{"formula": "WTi2VC4", "sg": "R3m", "xc": "HSE06", "calculated bandgap energy [eV]": 0.00}
{"formula": "ordered Hf0.5Zr0.5MoGe", "sg": "I4mm", "xc": "r²SCAN", "calculated bandgap energy [eV]": 0.00}
{"formula": "LaYSn2", "sg": "P4/mmm", "case": "in the LaYAl2 lattice", "xc": "WC", "calculated bandgap energy [eV]": 0.00}
{"formula": "NaSbSe2", "sg": "R-3m", "case": "+1.5% equibiaxial strain in (11-20), other strain components zero", "xc": "HSE06", "calculated bandgap energy [eV]": 1.08, "experimental value": "unstrained NaSbSe2 (Fm-3m): band gap = 1.3 eV (298 K, approximate)"}
{"formula": "Ti3Mo2Pt", "sg": "P4/mmm", "case": "pressurized to 4 GPa", "xc": "HSE06", "calculated bandgap energy [eV]": 0.00}
{"formula": "LaY2LuO6", "sg": "P3m1", "case": "(0001) in-plane biaxial strain of -0.5%", "xc": "vdW-DF2", "remark": "doubtful: the cell isn't fully relaxed", "calculated bandgap energy [eV]": 3.82}
{"formula": "NiInBi", "sg": "P63mc", "xc": "WC", "calculated bandgap energy [eV]": 0.00}
{"formula": "Hf2N2Se", "sg": "Immm", "xc": "r2SCAN+D3(BJ)", "calculated bandgap energy [eV]": 2.38}
{"formula": "MgZn2In2Se6", "sg": "P1", "case": "(100) in-plane biaxial strain of +1%", "xc": "HSE06", "calculated bandgap energy [eV]": 1.93}
{"formula": "SrSn4SeS4", "sg": "Imm2", "xc": "HSE06", "calculated bandgap energy [eV]": 0.51}
{"formula": "Ag2ZnSiS4", "sg": "Pmn21", "case": "(001) in-plane biaxial strain of -2%", "xc": "B1WC", "calculated bandgap energy [eV]": 2.48, "experimental value": "unstrained Ag2ZnSiS4 (Pc): optical gap = 3.28 eV"}
{"formula": "Cd3Sb2S4Te2", "sg": "R-3m", "case": "on the lattice of Ca3Sb2S4Te2", "xc": "HISS+SOC", "calculated bandgap energy [eV]": 1.24}